orthorhombic DyTl2Cl5 (Pnma), window: 120 400 by r²SCAN+rVV10 -> Raman scattering efficiency of the strongest peak in the 120–400 cm⁻¹ range 81.7 10⁻⁹ per cm and steradian, total Raman scattering efficiency in the 120–400 cm⁻¹ range (excluding LO modes) 385.6 10⁻⁹ per cm and steradian, integrated intensity of the strongest Raman peak between 120 and 400 cm⁻¹ relative to the whole spectrum 18 %, ω_max(Γ) without LO-TO splitting 261 cm⁻¹
cubic ScHo3O6 (Ia-3), window: 120 400 by r2SCAN -> Raman scattering efficiency of the strongest peak in the 120–400 cm⁻¹ range 71.9 10⁻⁹ per cm and steradian, total Raman scattering efficiency in the 120–400 cm⁻¹ range (excluding LO modes) 164.5 10⁻⁹ per cm and steradian, integrated intensity of the strongest Raman peak between 120 and 400 cm⁻¹ relative to the whole spectrum 30 %, ω_max(Γ) without LO-TO splitting 610 cm⁻¹